## Cs2I6U in P-3m1, no. 164
HSE06 results
calculated band gap: 2.37 eV

## Co3FeGe in Cmcm, no. 63, at a pressure of 6 GPa
r2SCAN results
calculated band gap: 0.00 eV

## C4H12Si in Pnma, no. 62, at a pressure of 8 GPa
HSE06+D3 results
calculated band gap: 7.89 eV

## La8As4Sb3P in I4/mmm, +4.5% uniaxial strain along [001]
SOGGA results
calculated band gap: 0.00 eV

## GaInSSe, sheet
HSE06@PBE results
calculated band gap: 2.49 eV

## CoGdGe3 in I4mm, no. 107
HISS results
calculated band gap: 0.00 eV

## alpha-AlC2Ti3, (11-20) biaxial strain, ε = -2%
TM results
calculated band gap: 0.00 eV
measured: unstrained AlC2Ti3 (MAX phase, P63/mmc): band gap 0 eV (a metal, no gap)

## As2In5P2Sb in C2, no. 5
M11 results
calculated band gap: 4.35 eV

## Ga5RuU in P4/mmm, no. 123, +3.6% [110]/[001] shear strain
HSE06 results
remark: not the ground state
calculated band gap: 0.00 eV

## AlAsO4 in C222_1, no. 20, (001) biaxial strain, ε = -1%
HSEsol results
calculated band gap: 6.14 eV

## Ba2GeSnZn2 in P-6m2, no. 187, -1.5% uniaxial strain parallel to [0001]
HSE06 results
calculated band gap: 0.00 eV

## Lu2O5Se in Aem2, no. 39
DD-RSH-CAM results
calculated band gap: 5.93 eV

## CoNi in Pm-3m, no. 221
PBEsol results
calculated band gap: 0.00 eV

## CaCo2AsP in I4mm
HISS results
calculated band gap: 0.00 eV

## Ga4Mn5Zn in P4/mmm, no. 123
PBEsol results
calculated band gap: 0.00 eV

## Cr2Fe2Ni3Pt in I4mm, no. 107
PBEsol results
calculated band gap: 0.00 eV